We ran r2SCAN+U+rVV10 on CsNaCoBr4 in P21/m and found that its mean Co spin magnetic moment including the spin polarization it induces is 3 μB.

We ran r²SCAN on orthorhombic Ti₆Ir₅Cu in Immm and found that its reflectivity for light of wavelength 450 nm is 49 %, its reflectivity for light of wavelength 550 nm is 48 %, its reflectivity for light of wavelength 633 nm is 53 % and its reflectivity for light of wavelength 650 nm is 54 %.